Simulation summary

Crystal; Space group; Theory; Result
MgGa5O8; F-43m; r2SCAN meta-GGA; "free-carrier plasma energy without interband screening 2.84 eV; position of the lowest plasmon resonance 1.16 eV; onset of interband transitions 1.28 eV; width of the transparent region above the plasmon frequency 0.12 eV; localized surface plasmon resonance quality factor −ε_1/ε_2 at 633 nm 0.00; solar absorptivity of the opaque material 73 %"
ScHfTi; P-6m2; r2SCAN meta-GGA; "free-carrier plasma energy without interband screening 3.33 eV; lowest principal unscreened plasma frequency 3.04 eV; position of the lowest plasmon resonance 7.09 eV; solar absorptivity of the opaque material 45 %; VLT (10 nm film) 18 %; hyperbolic bandwidth 0.00 eV"
Hf2TaFe; P4/mmm; r2SCAN meta-GGA; "free-carrier plasma energy without interband screening 4.81 eV; lowest principal unscreened plasma frequency 3.62 eV; position of the lowest plasmon resonance 18.99 eV; localized surface plasmon resonance quality factor −ε_1/ε_2 at 633 nm 0.17; solar absorptivity of the opaque material 40 %; VLT (10 nm film) 26 %"
La2Bi2OS4F; P-4m2; r2SCAN meta-GGA; "free-carrier plasma energy without interband screening 4.42 eV; lowest principal unscreened plasma frequency 0.13 eV; position of the lowest plasmon resonance 1.83 eV; width of the transparent region above the plasmon frequency 0.00 eV; solar absorptivity of the opaque material 53 %; VLT (10 nm film) 65 %"